Relaxed structures from a DFT study of In at the Σ17 (530)[001] symmetric tilt grain boundary in bcc Mo

They can include metastable forms and reference structures, such as a clean host or a free molecule. Learned potentials proposed many of the starting structures, and made any amorphous part.

A periodic cell (InMo143), relaxed in r2SCAN with the first 24 atoms held:
144
Lattice="9.4523 0 0 4.7262 9.186 0 0 0 26.3686" pbc="T T T"
Mo 3.284 4.9 0.523
Mo 6.435 4.9 0.523
Mo 9.585 4.9 0.523
Mo 4.811 7.105 0.649
Mo 7.962 7.105 0.649
Mo 11.112 7.105 0.649
Mo 2.116 0.154 1.606
Mo 5.267 0.154 1.606
Mo 8.418 0.154 1.606
Mo 3.649 2.293 1.946
Mo 6.8 2.293 1.946
Mo 9.951 2.293 1.946
Mo 6.012 6.886 24.422
Mo 9.163 6.886 24.422
Mo 12.314 6.886 24.422
Mo 4.479 4.747 24.763
Mo 7.63 4.747 24.763
Mo 10.781 4.747 24.763
Mo 2.448 2.512 25.72
Mo 5.598 2.512 25.72
Mo 8.749 2.512 25.72
Mo 0.921 0.307 25.845
Mo 4.072 0.307 25.845
Mo 7.223 0.307 25.845
Mo 5.046 4.451 2.578
Mo 8.197 4.452 2.576
Mo 11.347 4.45 2.577
Mo 3.481 6.646 3.032
Mo 6.631 6.647 3.035
Mo 9.783 6.647 3.037
Mo 5.146 8.767 3.641
Mo 8.297 8.769 3.642
Mo 11.448 8.768 3.641
Mo 1.991 1.785 4.169
Mo 5.141 1.785 4.168
Mo 8.292 1.788 4.167
Mo 3.54 3.933 4.693
Mo 6.691 3.933 4.691
Mo 9.842 3.933 4.692
Mo 5.112 6.096 5.227
Mo 8.263 6.094 5.223
Mo 11.414 6.096 5.225
Mo 6.701 8.251 5.781
Mo 9.849 8.253 5.782
Mo 13.001 8.251 5.772
Mo 3.55 1.236 6.307
Mo 6.701 1.235 6.306
Mo 9.852 1.231 6.304
Mo 1.964 3.397 6.858
Mo 5.115 3.394 6.858
Mo 8.265 3.396 6.86
Mo 3.54 5.556 7.385
Mo 6.69 5.556 7.38
Mo 9.842 5.558 7.377
Mo 5.126 7.715 7.937
Mo 8.278 7.715 7.924
Mo 11.431 7.715 7.927
Mo 1.973 0.704 8.47
Mo 5.124 0.704 8.471
Mo 8.275 0.692 8.463
Mo 3.523 2.845 9.016
Mo 6.674 2.845 9.005
Mo 9.824 2.846 8.989
Mo 5.095 5.032 9.532
Mo 8.241 5.041 9.518
Mo 11.404 5.037 9.531
Mo 6.726 7.177 10.094
Mo 9.922 7.17 10.096
Mo 13.046 7.159 10.114
Mo 0.45 0.192 10.574
Mo 3.614 0.159 10.574
Mo 6.764 0.179 10.57
Mo 1.875 2.332 11.225
Mo 5.016 2.342 11.246
Mo 8.174 2.303 11.212
Mo 9.715 4.414 11.564
Mo 3.41 4.493 11.605
Mo 6.543 4.471 11.597
Mo 5.334 6.738 12.403
Mo 11.619 6.715 12.435
In 8.478 6.686 12.587
Mo 13.237 8.869 12.633
Mo 6.889 9.007 12.644
Mo 10.132 8.984 12.65
Mo 7.812 4.174 13.733
Mo 4.656 4.29 13.726
Mo 10.933 4.277 13.712
Mo 3.064 2.115 13.85
Mo 6.213 2.102 13.877
Mo 9.376 2.059 13.858
Mo 5.748 8.98 14.792
Mo 8.891 9.011 14.795
Mo 12.056 9.019 14.784
Mo 4.214 6.855 15.111
Mo 7.359 6.837 15.232
Mo 10.545 6.869 15.152
Mo 2.832 4.705 15.792
Mo 5.984 4.702 15.822
Mo 9.142 4.71 15.803
Mo 4.397 2.522 16.238
Mo 10.7 2.516 16.239
Mo 7.55 2.514 16.262
Mo 2.722 0.408 16.839
Mo 5.872 0.404 16.832
Mo 9.026 0.394 16.833
Mo 5.878 7.39 17.376
Mo 9.026 7.386 17.371
Mo 12.181 7.39 17.354
Mo 4.338 5.242 17.9
Mo 7.493 5.237 17.92
Mo 10.643 5.242 17.901
Mo 2.769 3.079 18.44
Mo 5.919 3.074 18.448
Mo 9.071 3.076 18.437
Mo 1.179 0.926 18.983
Mo 4.33 0.928 18.981
Mo 7.481 0.921 18.985
Mo 4.326 7.952 19.51
Mo 7.481 7.953 19.508
Mo 10.631 7.952 19.504
Mo 5.912 5.794 20.066
Mo 9.065 5.793 20.067
Mo 12.214 5.795 20.064
Mo 4.335 3.627 20.59
Mo 7.486 3.624 20.594
Mo 10.637 3.627 20.591
Mo 2.75 1.475 21.143
Mo 5.901 1.473 21.144
Mo 9.052 1.476 21.142
Mo 5.902 8.502 21.678
Mo 9.054 8.502 21.677
Mo 12.205 8.5 21.675
Mo 4.357 6.357 22.201
Mo 7.508 6.357 22.198
Mo 10.66 6.357 22.198
Mo 2.788 4.157 22.73
Mo 5.939 4.156 22.732
Mo 9.09 4.157 22.732
Mo 1.122 2.038 23.336
Mo 4.273 2.039 23.337
Mo 7.423 2.038 23.336
Mo 7.416 9.03 23.791
Mo 10.567 9.028 23.793
Mo 13.717 9.03 23.791

A periodic cell (InMo143), relaxed in r2SCAN with the first 24 atoms held:
144
Lattice="9.4523 0 0 4.7262 9.186 0 0 0 26.3686" pbc="T T T"
Mo 3.284 4.9 0.523
Mo 6.435 4.9 0.523
Mo 9.585 4.9 0.523
Mo 4.811 7.105 0.649
Mo 7.962 7.105 0.649
Mo 11.112 7.105 0.649
Mo 2.116 0.154 1.606
Mo 5.267 0.154 1.606
Mo 8.418 0.154 1.606
Mo 3.649 2.293 1.946
Mo 6.8 2.293 1.946
Mo 9.951 2.293 1.946
Mo 6.012 6.886 24.422
Mo 9.163 6.886 24.422
Mo 12.314 6.886 24.422
Mo 4.479 4.747 24.763
Mo 7.63 4.747 24.763
Mo 10.781 4.747 24.763
Mo 2.448 2.512 25.72
Mo 5.598 2.512 25.72
Mo 8.749 2.512 25.72
Mo 0.921 0.307 25.845
Mo 4.072 0.307 25.845
Mo 7.223 0.307 25.845
Mo 5.049 4.436 2.576
Mo 8.198 4.436 2.579
Mo 11.35 4.438 2.58
Mo 3.485 6.632 3.036
Mo 6.637 6.634 3.033
Mo 9.788 6.63 3.035
Mo 5.145 8.748 3.639
Mo 8.297 8.746 3.638
Mo 11.447 8.747 3.639
Mo 1.99 1.762 4.172
Mo 5.143 1.765 4.175
Mo 8.293 1.763 4.178
Mo 3.539 3.905 4.697
Mo 6.693 3.906 4.69
Mo 9.843 3.906 4.699
Mo 5.112 6.058 5.222
Mo 8.263 6.061 5.228
Mo 11.414 6.065 5.23
Mo 6.698 8.218 5.784
Mo 9.85 8.214 5.778
Mo 13.001 8.215 5.78
Mo 3.549 1.194 6.303
Mo 6.699 1.195 6.312
Mo 9.85 1.195 6.306
Mo 1.964 3.355 6.861
Mo 5.115 3.353 6.869
Mo 8.264 3.353 6.867
Mo 3.539 5.518 7.39
Mo 6.692 5.508 7.382
Mo 9.842 5.516 7.391
Mo 5.129 7.655 7.91
Mo 8.279 7.658 7.924
Mo 11.431 7.66 7.943
Mo 5.133 0.642 8.465
Mo 8.273 0.643 8.469
Mo 1.982 0.658 8.466
Mo 3.539 2.795 9.004
Mo 6.674 2.781 9.018
Mo 9.803 2.787 9.011
Mo 5.088 4.995 9.53
Mo 8.234 4.991 9.538
Mo 11.379 4.968 9.535
Mo 6.756 7.083 10.109
Mo 9.915 7.121 10.128
Mo 13.056 7.108 10.128
Mo 0.456 0.007 10.526
Mo 3.651 0.065 10.549
Mo 6.779 0.115 10.581
Mo 4.984 2.277 11.252
Mo 8.164 2.264 11.268
In 1.842 2.202 11.469
Mo 6.534 4.402 11.568
Mo 3.416 4.494 11.58
Mo 9.649 4.484 11.595
Mo 8.577 6.676 12.546
Mo 11.738 6.718 12.537
Mo 5.465 6.654 12.623
Mo 7.012 8.794 12.658
Mo 10.155 8.876 12.655
Mo 13.33 8.881 12.65
Mo 4.556 4.264 13.71
Mo 7.702 4.303 13.716
Mo 10.888 4.304 13.726
Mo 6.133 2.11 13.908
Mo 9.233 2.132 14.001
Mo 2.971 2.073 14.119
Mo 5.772 9.094 14.767
Mo 8.924 9.058 14.792
Mo 12.079 9.067 14.767
Mo 4.237 6.92 15.13
Mo 7.386 6.915 15.146
Mo 10.543 6.913 15.13
Mo 2.817 4.789 15.791
Mo 5.96 4.777 15.767
Mo 9.117 4.785 15.777
Mo 7.531 2.582 16.248
Mo 4.389 2.582 16.269
Mo 10.687 2.586 16.274
Mo 5.888 0.445 16.834
Mo 9.037 0.446 16.83
Mo 2.732 0.438 16.853
Mo 5.885 7.447 17.358
Mo 9.035 7.442 17.371
Mo 12.186 7.447 17.366
Mo 4.338 5.296 17.895
Mo 7.488 5.293 17.892
Mo 10.637 5.296 17.896
Mo 2.764 3.127 18.438
Mo 5.919 3.128 18.437
Mo 9.066 3.127 18.433
Mo 1.176 0.969 18.99
Mo 4.33 0.969 18.987
Mo 7.481 0.969 18.986
Mo 4.329 7.992 19.507
Mo 7.48 7.989 19.512
Mo 10.631 7.99 19.506
Mo 5.913 5.833 20.059
Mo 9.062 5.83 20.062
Mo 12.215 5.831 20.062
Mo 4.337 3.662 20.59
Mo 7.486 3.662 20.586
Mo 10.636 3.663 20.591
Mo 2.751 1.504 21.142
Mo 5.902 1.503 21.144
Mo 9.052 1.504 21.143
Mo 5.902 8.527 21.678
Mo 9.053 8.527 21.677
Mo 12.204 8.528 21.676
Mo 4.358 6.379 22.198
Mo 7.508 6.378 22.198
Mo 10.66 6.381 22.199
Mo 2.787 4.177 22.726
Mo 5.937 4.178 22.726
Mo 9.089 4.177 22.727
Mo 1.119 2.054 23.335
Mo 4.269 2.054 23.335
Mo 7.42 2.054 23.333
Mo 7.414 9.042 23.791
Mo 10.565 9.043 23.792
Mo 13.715 9.042 23.791

A periodic cell (InMo143), relaxed in r2SCAN with the first 24 atoms held:
144
Lattice="9.4523 0 0 4.7262 9.186 0 0 0 26.3686" pbc="T T T"
Mo 3.284 4.9 0.523
Mo 6.435 4.9 0.523
Mo 9.585 4.9 0.523
Mo 4.811 7.105 0.649
Mo 7.962 7.105 0.649
Mo 11.112 7.105 0.649
Mo 2.116 0.154 1.606
Mo 5.267 0.154 1.606
Mo 8.418 0.154 1.606
Mo 3.649 2.293 1.946
Mo 6.8 2.293 1.946
Mo 9.951 2.293 1.946
Mo 6.012 6.886 24.422
Mo 9.163 6.886 24.422
Mo 12.314 6.886 24.422
Mo 4.479 4.747 24.763
Mo 7.63 4.747 24.763
Mo 10.781 4.747 24.763
Mo 2.448 2.512 25.72
Mo 5.598 2.512 25.72
Mo 8.749 2.512 25.72
Mo 0.921 0.307 25.845
Mo 4.072 0.307 25.845
Mo 7.223 0.307 25.845
Mo 5.049 4.437 2.578
Mo 8.2 4.437 2.577
Mo 11.351 4.435 2.579
Mo 3.487 6.633 3.043
Mo 6.637 6.635 3.041
Mo 9.788 6.631 3.035
Mo 5.147 8.746 3.634
Mo 8.3 8.749 3.644
Mo 11.448 8.748 3.643
Mo 1.993 1.755 4.173
Mo 5.144 1.761 4.176
Mo 8.293 1.757 4.172
Mo 3.544 3.903 4.691
Mo 6.694 3.901 4.692
Mo 9.844 3.906 4.701
Mo 5.113 6.066 5.234
Mo 8.264 6.066 5.223
Mo 11.416 6.065 5.225
Mo 6.703 8.214 5.791
Mo 9.853 8.213 5.78
Mo 13.003 8.217 5.79
Mo 3.556 1.197 6.311
Mo 6.708 1.193 6.314
Mo 9.855 1.185 6.31
Mo 1.968 3.343 6.846
Mo 8.268 3.342 6.847
Mo 5.119 3.344 6.869
Mo 3.553 5.509 7.379
Mo 6.69 5.509 7.377
Mo 9.847 5.527 7.392
Mo 8.27 7.675 7.933
Mo 11.462 7.67 7.931
Mo 5.135 7.666 7.95
Mo 5.136 0.623 8.491
Mo 1.975 0.653 8.48
Mo 8.283 0.652 8.486
Mo 3.53 2.788 9.003
Mo 6.67 2.791 9.005
Mo 9.827 2.766 8.992
Mo 8.21 4.928 9.48
Mo 11.424 4.91 9.476
Mo 5.093 5 9.531
Mo 6.769 7.106 10.145
Mo 13.059 7.108 10.151
In 9.915 7.06 10.342
Mo 0.486 0.106 10.595
Mo 3.61 0.168 10.61
Mo 6.814 0.167 10.618
Mo 5.006 2.303 11.241
Mo 1.841 2.274 11.266
Mo 8.164 2.274 11.267
Mo 9.687 4.397 11.547
Mo 3.388 4.422 11.564
Mo 6.536 4.423 11.574
Mo 5.493 6.672 12.554
Mo 6.996 8.847 12.655
Mo 10.116 8.871 12.674
Mo 13.3 8.861 12.665
Mo 11.86 6.637 12.776
Mo 8.698 6.55 12.96
Mo 4.562 4.301 13.708
Mo 7.705 4.269 13.729
Mo 10.851 4.3 13.702
Mo 3.03 2.106 13.869
Mo 6.156 2.086 13.887
Mo 9.338 2.104 13.865
Mo 5.783 9.07 14.782
Mo 8.933 9.105 14.811
Mo 12.08 9.088 14.796
Mo 4.238 6.932 15.149
Mo 7.377 6.935 15.176
Mo 10.542 6.937 15.182
Mo 2.808 4.783 15.752
Mo 5.957 4.774 15.777
Mo 9.111 4.778 15.77
Mo 4.377 2.593 16.245
Mo 10.678 2.59 16.234
Mo 7.531 2.58 16.251
Mo 2.728 0.459 16.841
Mo 5.883 0.458 16.845
Mo 9.031 0.458 16.833
Mo 5.88 7.445 17.377
Mo 9.034 7.449 17.378
Mo 12.189 7.447 17.372
Mo 4.33 5.297 17.893
Mo 7.483 5.296 17.895
Mo 10.637 5.296 17.894
Mo 2.758 3.136 18.425
Mo 5.909 3.132 18.431
Mo 9.061 3.134 18.43
Mo 1.174 0.98 18.984
Mo 4.325 0.979 18.987
Mo 7.478 0.976 18.986
Mo 4.327 7.996 19.507
Mo 7.474 7.996 19.512
Mo 10.629 7.997 19.514
Mo 5.908 5.83 20.066
Mo 9.061 5.833 20.062
Mo 12.21 5.83 20.061
Mo 4.331 3.666 20.587
Mo 7.483 3.665 20.588
Mo 10.634 3.665 20.587
Mo 2.748 1.509 21.14
Mo 5.899 1.51 21.143
Mo 9.05 1.508 21.139
Mo 5.901 8.532 21.677
Mo 9.052 8.531 21.677
Mo 12.202 8.531 21.678
Mo 4.358 6.383 22.199
Mo 7.509 6.382 22.201
Mo 10.659 6.381 22.201
Mo 2.787 4.179 22.725
Mo 5.937 4.179 22.727
Mo 9.088 4.178 22.725
Mo 1.121 2.056 23.334
Mo 4.272 2.056 23.334
Mo 7.422 2.057 23.334
Mo 7.413 9.044 23.79
Mo 10.563 9.045 23.791
Mo 13.714 9.045 23.79

A periodic cell (InMo143), relaxed in r2SCAN with the first 24 atoms held:
144
Lattice="9.4523 0 0 4.7262 9.186 0 0 0 26.3686" pbc="T T T"
Mo 3.284 4.9 0.523
Mo 6.435 4.9 0.523
Mo 9.585 4.9 0.523
Mo 4.811 7.105 0.649
Mo 7.962 7.105 0.649
Mo 11.112 7.105 0.649
Mo 2.116 0.154 1.606
Mo 5.267 0.154 1.606
Mo 8.418 0.154 1.606
Mo 3.649 2.293 1.946
Mo 6.8 2.293 1.946
Mo 9.951 2.293 1.946
Mo 6.012 6.886 24.422
Mo 9.163 6.886 24.422
Mo 12.314 6.886 24.422
Mo 4.479 4.747 24.763
Mo 7.63 4.747 24.763
Mo 10.781 4.747 24.763
Mo 2.448 2.512 25.72
Mo 5.598 2.512 25.72
Mo 8.749 2.512 25.72
Mo 0.921 0.307 25.845
Mo 4.072 0.307 25.845
Mo 7.223 0.307 25.845
Mo 5.051 4.436 2.578
Mo 8.203 4.434 2.577
Mo 11.353 4.434 2.577
Mo 3.487 6.628 3.035
Mo 6.64 6.629 3.037
Mo 9.788 6.63 3.033
Mo 5.152 8.742 3.632
Mo 8.302 8.746 3.638
Mo 11.452 8.745 3.638
Mo 1.997 1.76 4.174
Mo 5.148 1.76 4.171
Mo 8.3 1.76 4.172
Mo 3.548 3.901 4.695
Mo 6.698 3.901 4.694
Mo 9.849 3.905 4.694
Mo 5.12 6.061 5.229
Mo 8.271 6.061 5.225
Mo 11.422 6.058 5.224
Mo 6.708 8.213 5.781
Mo 9.859 8.21 5.78
Mo 13.009 8.209 5.78
Mo 3.56 1.189 6.309
Mo 6.711 1.192 6.304
Mo 9.862 1.19 6.297
Mo 1.974 3.349 6.868
Mo 5.124 3.35 6.865
Mo 8.276 3.352 6.862
Mo 3.552 5.508 7.389
Mo 6.704 5.508 7.386
Mo 9.855 5.511 7.395
Mo 8.293 7.648 7.927
Mo 11.444 7.648 7.919
Mo 5.142 7.654 7.937
Mo 8.31 0.642 8.447
Mo 1.988 0.637 8.473
Mo 5.146 0.636 8.463
Mo 3.535 2.777 9.007
Mo 6.678 2.784 9.008
Mo 9.835 2.773 9.008
Mo 5.101 4.975 9.537
Mo 8.251 4.976 9.532
Mo 11.401 4.979 9.535
Mo 6.764 7.086 10.135
Mo 13.079 7.096 10.129
Mo 9.926 7.098 10.153
Mo 3.623 0.087 10.52
Mo 6.855 0.096 10.477
Mo 0.499 0.083 10.583
Mo 8.159 2.237 11.249
Mo 1.84 2.241 11.266
Mo 4.992 2.244 11.272
Mo 3.395 4.375 11.562
Mo 6.529 4.388 11.573
Mo 9.675 4.376 11.574
Mo 8.534 6.549 12.519
Mo 5.464 6.649 12.573
In 10.212 8.807 12.645
Mo 7.018 8.878 12.647
Mo 11.868 6.511 12.744
Mo 13.336 8.852 12.662
Mo 4.541 4.298 13.726
Mo 7.698 4.28 13.723
Mo 10.851 4.263 13.717
Mo 9.278 2.107 13.925
Mo 2.942 2.112 13.97
Mo 6.121 2.146 13.966
Mo 5.763 9.076 14.763
Mo 12.092 9.094 14.818
Mo 8.862 9.083 14.852
Mo 7.379 6.938 15.146
Mo 10.534 6.934 15.144
Mo 4.244 6.927 15.154
Mo 2.794 4.797 15.77
Mo 5.946 4.791 15.775
Mo 9.098 4.789 15.777
Mo 4.367 2.601 16.262
Mo 7.513 2.594 16.259
Mo 10.664 2.584 16.259
Mo 5.866 0.454 16.839
Mo 9.028 0.457 16.836
Mo 2.709 0.458 16.855
Mo 9.025 7.446 17.38
Mo 5.875 7.451 17.367
Mo 12.177 7.45 17.375
Mo 4.323 5.304 17.899
Mo 7.476 5.303 17.895
Mo 10.627 5.306 17.892
Mo 2.751 3.141 18.433
Mo 5.903 3.136 18.433
Mo 9.052 3.136 18.432
Mo 1.166 0.98 18.996
Mo 4.318 0.981 18.987
Mo 7.467 0.98 18.984
Mo 4.319 8.001 19.511
Mo 7.47 7.997 19.511
Mo 10.619 7.998 19.512
Mo 5.903 5.835 20.063
Mo 9.055 5.835 20.065
Mo 12.204 5.838 20.064
Mo 4.328 3.667 20.59
Mo 7.479 3.668 20.589
Mo 10.63 3.671 20.589
Mo 2.743 1.51 21.143
Mo 5.895 1.511 21.145
Mo 9.045 1.51 21.143
Mo 5.896 8.531 21.681
Mo 9.047 8.532 21.677
Mo 12.198 8.534 21.678
Mo 4.353 6.383 22.199
Mo 7.505 6.383 22.201
Mo 10.656 6.383 22.202
Mo 2.784 4.18 22.726
Mo 5.934 4.18 22.727
Mo 9.085 4.179 22.726
Mo 1.115 2.056 23.335
Mo 4.266 2.056 23.335
Mo 7.418 2.057 23.337
Mo 7.41 9.046 23.791
Mo 10.561 9.045 23.793
Mo 13.712 9.045 23.79

A periodic cell (InMo143), relaxed in r2SCAN with the first 24 atoms held:
144
Lattice="9.4523 0 0 4.7262 9.186 0 0 0 26.3686" pbc="T T T"
Mo 3.284 4.9 0.523
Mo 6.435 4.9 0.523
Mo 9.585 4.9 0.523
Mo 4.811 7.105 0.649
Mo 7.962 7.105 0.649
Mo 11.112 7.105 0.649
Mo 2.116 0.154 1.606
Mo 5.267 0.154 1.606
Mo 8.418 0.154 1.606
Mo 3.649 2.293 1.946
Mo 6.8 2.293 1.946
Mo 9.951 2.293 1.946
Mo 6.012 6.886 24.422
Mo 9.163 6.886 24.422
Mo 12.314 6.886 24.422
Mo 4.479 4.747 24.763
Mo 7.63 4.747 24.763
Mo 10.781 4.747 24.763
Mo 2.448 2.512 25.72
Mo 5.598 2.512 25.72
Mo 8.749 2.512 25.72
Mo 0.921 0.307 25.845
Mo 4.072 0.307 25.845
Mo 7.223 0.307 25.845
Mo 5.046 4.434 2.57
Mo 8.198 4.438 2.578
Mo 11.348 4.439 2.578
Mo 3.482 6.632 3.036
Mo 6.629 6.632 3.034
Mo 9.782 6.633 3.038
Mo 8.294 8.75 3.639
Mo 11.446 8.748 3.639
Mo 5.143 8.755 3.64
Mo 1.985 1.763 4.173
Mo 5.137 1.763 4.173
Mo 8.289 1.762 4.171
Mo 3.535 3.907 4.697
Mo 6.688 3.907 4.695
Mo 9.838 3.902 4.691
Mo 5.106 6.068 5.215
Mo 8.257 6.067 5.225
Mo 11.409 6.066 5.23
Mo 6.695 8.217 5.782
Mo 9.843 8.219 5.785
Mo 12.994 8.218 5.784
Mo 3.545 1.197 6.306
Mo 6.695 1.196 6.308
Mo 9.846 1.203 6.322
Mo 1.954 3.348 6.861
Mo 8.257 3.346 6.854
Mo 5.106 3.353 6.864
Mo 3.538 5.516 7.384
Mo 6.673 5.519 7.372
Mo 9.836 5.512 7.37
Mo 5.123 7.666 7.935
Mo 8.277 7.678 7.933
Mo 11.425 7.675 7.933
Mo 1.973 0.641 8.475
Mo 5.12 0.646 8.482
Mo 8.27 0.645 8.473
Mo 3.521 2.781 9.01
Mo 6.656 2.78 9.004
Mo 9.81 2.806 9.051
Mo 8.181 4.996 9.442
Mo 5.081 4.983 9.534
Mo 11.42 4.994 9.474
Mo 6.754 7.101 10.139
Mo 9.909 7.098 10.131
Mo 13.063 7.106 10.139
Mo 0.478 0.09 10.581
Mo 3.632 0.089 10.585
Mo 6.77 0.097 10.574
Mo 1.883 2.205 11.249
Mo 8.103 2.188 11.261
Mo 4.989 2.271 11.27
Mo 3.377 4.414 11.588
Mo 6.518 4.405 11.576
In 9.676 4.478 11.569
Mo 5.456 6.674 12.542
Mo 11.787 6.696 12.574
Mo 8.604 6.748 12.734
Mo 13.313 8.847 12.662
Mo 6.986 8.857 12.661
Mo 10.141 8.865 12.668
Mo 4.582 4.306 13.715
Mo 7.703 4.287 13.735
Mo 10.945 4.237 13.819
Mo 3.002 2.116 13.915
Mo 6.146 2.118 13.913
Mo 9.287 2.107 13.946
Mo 5.778 9.078 14.793
Mo 8.932 9.093 14.799
Mo 12.078 9.078 14.782
Mo 4.249 6.918 15.149
Mo 7.397 6.937 15.147
Mo 10.548 6.925 15.134
Mo 2.841 4.769 15.799
Mo 5.972 4.775 15.78
Mo 9.129 4.776 15.766
Mo 4.396 2.578 16.256
Mo 7.54 2.575 16.261
Mo 10.688 2.571 16.275
Mo 2.737 0.45 16.846
Mo 5.891 0.446 16.839
Mo 9.036 0.451 16.84
Mo 5.889 7.444 17.371
Mo 9.043 7.442 17.368
Mo 12.193 7.44 17.365
Mo 4.347 5.298 17.91
Mo 7.498 5.293 17.892
Mo 10.642 5.296 17.894
Mo 2.77 3.128 18.44
Mo 5.923 3.126 18.435
Mo 9.07 3.128 18.433
Mo 1.182 0.967 18.991
Mo 4.334 0.969 18.989
Mo 7.484 0.969 18.988
Mo 4.333 7.993 19.51
Mo 7.484 7.989 19.51
Mo 10.636 7.99 19.51
Mo 5.915 5.828 20.061
Mo 9.066 5.83 20.064
Mo 12.217 5.83 20.064
Mo 4.34 3.659 20.593
Mo 7.489 3.662 20.589
Mo 10.641 3.661 20.589
Mo 2.755 1.503 21.144
Mo 5.905 1.504 21.143
Mo 9.057 1.505 21.142
Mo 5.906 8.526 21.677
Mo 9.057 8.527 21.677
Mo 12.207 8.527 21.678
Mo 4.362 6.38 22.199
Mo 7.514 6.379 22.202
Mo 10.664 6.379 22.201
Mo 2.789 4.177 22.727
Mo 5.941 4.177 22.726
Mo 9.091 4.177 22.728
Mo 1.121 2.054 23.336
Mo 4.273 2.054 23.337
Mo 7.423 2.054 23.336
Mo 7.415 9.042 23.792
Mo 10.566 9.043 23.791
Mo 13.717 9.043 23.79

A periodic cell (InMo143), relaxed in r2SCAN with the first 24 atoms held:
144
Lattice="9.4523 0 0 4.7262 9.186 0 0 0 26.3686" pbc="T T T"
Mo 3.284 4.9 0.523
Mo 6.435 4.9 0.523
Mo 9.585 4.9 0.523
Mo 4.811 7.105 0.649
Mo 7.962 7.105 0.649
Mo 11.112 7.105 0.649
Mo 2.116 0.154 1.606
Mo 5.267 0.154 1.606
Mo 8.418 0.154 1.606
Mo 3.649 2.293 1.946
Mo 6.8 2.293 1.946
Mo 9.951 2.293 1.946
Mo 6.012 6.886 24.422
Mo 9.163 6.886 24.422
Mo 12.314 6.886 24.422
Mo 4.479 4.747 24.763
Mo 7.63 4.747 24.763
Mo 10.781 4.747 24.763
Mo 2.448 2.512 25.72
Mo 5.598 2.512 25.72
Mo 8.749 2.512 25.72
Mo 0.921 0.307 25.845
Mo 4.072 0.307 25.845
Mo 7.223 0.307 25.845
Mo 5.049 4.446 2.577
Mo 8.2 4.441 2.578
Mo 11.35 4.441 2.578
Mo 3.483 6.634 3.035
Mo 6.634 6.632 3.037
Mo 9.786 6.636 3.037
Mo 5.148 8.748 3.64
Mo 8.298 8.752 3.641
Mo 11.452 8.754 3.643
Mo 1.994 1.769 4.172
Mo 5.145 1.77 4.164
Mo 8.297 1.768 4.174
Mo 3.542 3.912 4.697
Mo 6.695 3.908 4.695
Mo 9.845 3.913 4.698
Mo 5.116 6.075 5.243
Mo 8.267 6.072 5.228
Mo 11.419 6.072 5.23
Mo 6.702 8.216 5.774
Mo 9.853 8.222 5.788
Mo 13.003 8.217 5.776
Mo 3.562 1.205 6.298
Mo 6.697 1.206 6.305
Mo 9.855 1.203 6.296
Mo 1.97 3.375 6.862
Mo 5.119 3.36 6.869
Mo 8.271 3.371 6.866
Mo 3.542 5.522 7.388
Mo 6.698 5.517 7.384
Mo 9.847 5.516 7.401
Mo 8.293 7.672 7.931
Mo 11.429 7.672 7.939
Mo 5.133 7.686 7.966
Mo 2.04 0.679 8.393
Mo 8.238 0.669 8.414
Mo 5.13 0.655 8.486
Mo 3.531 2.806 9.011
Mo 6.668 2.804 9.02
Mo 9.826 2.764 9.037
Mo 5.095 4.983 9.541
Mo 8.249 4.994 9.534
Mo 11.394 4.987 9.537
Mo 6.801 7.054 10.116
Mo 9.912 7.118 10.148
Mo 13.01 7.056 10.143
In 0.48 0.133 10.549
Mo 3.621 0.119 10.589
Mo 6.785 0.117 10.597
Mo 5.004 2.277 11.263
Mo 8.119 2.321 11.272
Mo 1.902 2.352 11.332
Mo 3.397 4.426 11.598
Mo 6.534 4.423 11.604
Mo 9.69 4.428 11.593
Mo 5.42 6.684 12.482
Mo 8.587 6.676 12.551
Mo 11.746 6.684 12.619
Mo 7.051 8.819 12.702
Mo 13.218 8.837 12.729
Mo 10.129 8.864 12.653
Mo 4.6 4.314 13.726
Mo 7.741 4.299 13.734
Mo 10.881 4.29 13.729
Mo 3.029 2.132 13.89
Mo 6.164 2.101 13.892
Mo 9.296 2.114 13.915
Mo 5.75 9.06 14.767
Mo 8.921 9.062 14.786
Mo 12.039 9.061 14.807
Mo 7.385 6.904 15.147
Mo 10.523 6.907 15.146
Mo 4.239 6.91 15.154
Mo 2.821 4.769 15.784
Mo 5.975 4.763 15.792
Mo 9.121 4.763 15.792
Mo 4.383 2.571 16.246
Mo 10.689 2.566 16.247
Mo 7.535 2.563 16.254
Mo 2.723 0.439 16.832
Mo 9.033 0.44 16.832
Mo 5.871 0.446 16.851
Mo 5.879 7.434 17.362
Mo 9.028 7.433 17.371
Mo 12.181 7.434 17.371
Mo 4.335 5.284 17.898
Mo 7.486 5.282 17.9
Mo 10.637 5.282 17.898
Mo 2.763 3.116 18.431
Mo 5.913 3.119 18.435
Mo 9.065 3.115 18.435
Mo 1.177 0.961 18.984
Mo 4.326 0.961 18.984
Mo 7.477 0.961 18.985
Mo 4.326 7.984 19.507
Mo 7.476 7.982 19.506
Mo 10.626 7.981 19.512
Mo 5.91 5.824 20.062
Mo 9.061 5.822 20.064
Mo 12.211 5.823 20.062
Mo 4.331 3.653 20.587
Mo 7.483 3.653 20.588
Mo 10.634 3.654 20.588
Mo 2.747 1.499 21.142
Mo 5.898 1.498 21.142
Mo 9.049 1.498 21.142
Mo 5.902 8.523 21.677
Mo 9.052 8.523 21.675
Mo 12.203 8.523 21.676
Mo 4.358 6.375 22.199
Mo 7.508 6.375 22.198
Mo 10.658 6.374 22.2
Mo 2.786 4.174 22.726
Mo 5.937 4.173 22.726
Mo 9.088 4.173 22.728
Mo 1.121 2.051 23.334
Mo 4.269 2.05 23.335
Mo 7.421 2.051 23.334
Mo 7.413 9.039 23.791
Mo 10.564 9.04 23.791
Mo 13.716 9.04 23.791
